Calculated properties

When Au1 Sn1 Sr1 Zn2 (Imm2, no. 44) is calculated with DFT-r2SCAN, the states at the Fermi level per eV per atom of its element (Sr 4d) is 0.62, the states at the Fermi level per eV per atom of its element (Au 5d) is 0.077, the states at the Fermi level per eV per atom of its element (Zn 3d) is 0.009, the states at the Fermi level per eV per atom of its element (Sn 5s) is 0.041 and the states at the Fermi level per eV per atom of its element (Sn 5p) is 0.53.